Simulation summary

formula	space group	functional	heat of formation [eV/atom]
Li3AgIn4Se4S4	R3m	r²SCAN+rVV10	-0.9